Simulation summary

Formula & Symmetry & Case & Functional & Remark & Result \\
\hline
one Fe atom on defect-free freestanding single-layer 1H-MoTe2 & - & - & HSE06+rVV10 on r2SCAN+rVV10 geometries & not checked against measurements; a trap on the path costs more to leave; assumes that the spin changes freely & barrier to pass through the sheet from where it lands 0.45 eV \\
the gas-phase reaction Hf(CH3)2Cp2 → Hf(CH3)2Cp + Cp & - & - & RPBE//PBE0-D3(BJ) & not checked against measurements & reaction enthalpy at 298 K 336.8 kJ/mol \\
alpha-quartz SiO2 & P3221 & As on Si's site next to B on Si's site, charge -1, spin 1/2, about C1 symmetry, nucleus: Si with 4 O at 1.60 to 1.63 Å, 3.19 Å from the atom with the most spin & DD-PBE0 on HSE06 geometries & this charge is never the stable one & net spin on the atom (in its Voronoi cell) 0.006 electrons \\
W adatom on a free-standing 1H-WSe2 monolayer with a nearest-neighbour Se divacancy in the top layer & - & at the transition state for passing through & r2SCAN+rVV10 & - & height above the sheet's mid-plane 0.34 Å; Bader charge of W 0.52 e; Hirshfeld moment of W 0.41 μB; net spin moment 0 μB; shortest W-Se distance 2.50 Å; shortest W-W distance 2.51 Å \\
amorphous InGaZnO4 cooled from the melt at 270 K/ps & - & O atom (neighbours Ga at 1.83 Å (which has 4 O), In at 2.10 Å (5 O), In at 2.30 Å (5 O)), defect-free, quenched sample 3, 1 eV broadening, energy scale calibrated to ZnO's measured peak & LAK with a full core hole on r2SCAN geometries & not checked against measurements; a learned potential made the glass & peak cross-section of the O K-edge absorption (1st of 3 peaks) 0.84 Mb; peak cross-section of the O K-edge absorption (2nd of 3 peaks) 0.99 Mb; peak cross-section of the O K-edge absorption (3rd of 3 peaks) 0.59 Mb \\
NiCp2 adsorbed on Si-terminated NiSi2(111) & - & - & r2SCAN+rVV10//rev-vdW-DF2 & the same calculation in rev-vdW-DF2 missed its lab check on binding energies & harmonic free energy of adsorption at 10 Pa (200 °C) 0.44 eV; harmonic free energy of adsorption at 10 Pa (300 °C) 0.74 eV; harmonic free energy of adsorption at 10 Pa (400 °C) 1.04 eV \\
layered hexagonal (held flat) GaN with Zn on 33.3% of the cation sites and Nb on 16.7% of the cation sites & - & stress-free, one quasi-random Ga24Zn16Nb8N48 cell & DFT-LDA & not checked against measurements & energy relative to the wurtzite phase 200.0 meV per formula unit \\
formation of solid molybdenum from Mo(C6H6)2(g) and 6 H2(g) with release of 6 C2H4(g) & - & - & rev-vdW-DF2 & this method missed its lab check, putting depositions too far uphill & electronic reaction energy -0.09 eV; reaction free energy with each gas at 1 bar (200 °C) 0.18 eV; reaction free energy with each gas at 1 bar (300 °C) 0.07 eV; reaction free energy with each gas at 1 bar (400 °C) -0.02 eV \\
gas-phase dissociative ionization e⁻ + AlMe2(hfac) → AlMe2 + hfac⁺ (rearranged) + 2 e⁻ & - & hfac: hexafluoroacetylacetonato & r2SCAN-D4//ωB97X-D3(BJ) & not checked against measurements & thermochemical threshold energy at 0 K 15.95 eV \\
gas-phase reaction RuCp2 + SiH(NH2)3 → RuHCp + Si(NH2)3(cyclo[CHCHCHCHCH]) & - & second reactant: a molecular model of a hydride on nitride; surface modeled: silicon nitride & transition-state theory with Eckart tunneling on ωB97M-V//ωB97X-D3(BJ) & not checked against measurements; in ωB97M-V at 300 °C it's limited by the products' separation, so only an upper bound; another of the model's groups binds in the highest saddle, which may lie too low & log10 of the reaction probability per collision (100 °C, high-pressure limit) -44.4; log10 of the reaction probability per collision (200 °C, high-pressure limit) -34.5; log10 of the reaction probability per collision (300 °C, high-pressure limit) -28.0; log10 of the reaction probability per collision (400 °C, high-pressure limit) -23.5 \\
4H-carborundum & - & P(C)-V(Si) complex, on the hexagonal site of Si and the quasi-cubic site of C, net spin 0 μB at charge -1 and 1 μB at charge -2, in a metastable form at charge -2 & DD-r2SCAN & the same atoms are lower as another defect; a lower electronic state was found; such values missed their lab check & emission width at 0 K (hole capture at charge -2) 0.34 eV \\
Ta((CH3)3CN) adsorbed on Si-terminated TaSi2(10-12) & - & - & optB88-vdW//rev-vdW-DF2 & the same calculation in rev-vdW-DF2 missed its lab check & formation energy (against Ta(s), CH4(g), NH3(g) and H2(g)) 1.73 eV \\
gas-phase dissociative ionization e⁻ + HfMe(NMe2)2 → HfMe(NMe2)⁺ + NMe2 + 2 e⁻ & - & - & r2SCAN-D4//ωB97X-D3(BJ) & not checked against measurements & thermochemical threshold energy at 0 K 9.83 eV \\
diamond cubic elemental silicon & - & Zr(i) center, charge 0, spin 1, about C3v symmetry, nucleus: Zr with 10 Si at 2.48 to 2.83 Å, part of the defect and with the most spin & PBEsol on HSE06 geometries & hardly checked against measurements for such a metal; the ground state is unsure; not fully relaxed; much of the isotropic part may be the PAW potential's error; the isotropic part is numerically unsure by about 3 MHz; the orbital term is left out, and may be large; the isotropic part lacks core polarization & isotropic ⁹¹Zr hyperfine coupling a 13.6 MHz \\
InAl7N8 & Cm & Sn on In's site, an ordered alloy & r2SCAN meta-GGA & - & unpaired electrons (charge +1) 0.0; unpaired electrons (charge 0) 1 \\
NH3 + bare rutile TiO2(110) system & - & coverage 0.87 per nm², intact & rev-vdW-DF2//r2SCAN+rVV10 & depends on the slab's thickness & adsorption energy (negative if bound) -1.28 eV \\
adsorbed TiCl4 on an unsupported WS2 monolayer & - & coverage 0.72 per nm², intact & RPA+rSE@PBEsol//r2SCAN+rVV10 & not checked against measurements & adsorption energy (negative if bound) -0.45 eV \\
formation of Cl* and H* from HCl* on the Ru/Si-terminated (110) slab of RuSi in its CsCl-type phase & - & - & RPBE//rev-vdW-DF2 & the reactant is unbound in this method, so this means little & activation barrier from the adsorbed reactant 0.15 eV \\
rutile TiO2 supercell (8 formula units) containing 1 oxygen vacancy and 2 Al substituting for Ti & - & lowest arrangement found, stress-free, space group Cm, the ideal rutile cell's axes a ≤ b, single domain at 0 K and fixed strain & DFT-LDA & the same calculation in r2SCAN+rVV10 missed its lab check; a lower form of the rutile cell exists; undoped rutile TiO2 comes out much too soft & lowest principal static permittivity 27.8; middle principal static permittivity 34.5; highest principal static permittivity 67.5 \\
H-loss channel forming Mo(CO)5⁻ in DEA to gaseous MoH(CO)5 & - & - & B2GP-PLYP-D3(BJ)//ωB97X-D3(BJ) & not checked against measurements & thermochemical threshold energy at 0 K -0.59 eV \\
MgCp2 adsorbed on bare MgO(100) & - & coverage 0.71 per nm², intact & r2SCAN+rVV10 & not checked against measurements & adsorption energy (negative if bound) -0.58 eV \\
vacant O site in amorphous In–Ga–Zn oxide (In:Ga:Zn = 1:1:2) & - & mean over 7 sites with 1 In + 1 Ga + 2 Zn around the O site & HSE06 hybrid DFT & a learned potential made the glass; probably too shallow; leaves out levels buried in the valence band; some of its traps are shallow in r2SCAN, and may ionise in a larger cell & filled Kohn-Sham defect level relative to the conduction band minimum (charge 0) -1.37 eV \\
the aqueous cleavage of the W-O bond of WO2(OH)-OWO2OH (a cluster model of WO3) by HF2⁻ & - & 3 further explicit waters, etchant at 1 mol/L, a path on which the metal first binds the new group & LC-ωPBE-D3(BJ)/SMD//B3LYP-D4 & this method missed its lab check; the change with temperature is unreliable; rough, as its top isn't a saddle; the metal has fewer neighbors than in many solids, so may react far more easily than its film; the metal may hold too few waters; ωB97M-V's barriers on metals are below measured ones; forms with a further bridge, which can be much lower, were left out & log10 of the Eyring rate per bond in s⁻¹ (80 °C, 1 mol/L of etchant) 7.3 \\
near-interface O vacancy in interface model 2 of SiO2 on Si(001) & - & 0.3 Å into the amorphous SiO2 from interface 1, total charge +1, reaction: among the atoms of Si-H-Si, a step that breaks Si-H and forms Si-Si and O-H & r2SCAN meta-GGA & one path at one site in one model; a more direct path may be much lower; only H's modes are counted; not checked against measurements & zero-point correction to the forward barrier (with hydrogen) -0.134 eV; zero-point correction to the forward barrier (with deuterium) -0.095 eV; zero-point correction to the reverse barrier (with hydrogen) -0.190 eV; zero-point correction to the reverse barrier (with deuterium) -0.134 eV; zero-point correction to the reaction energy (with hydrogen) 0.055 eV; zero-point correction to the reaction energy (with deuterium) 0.039 eV \\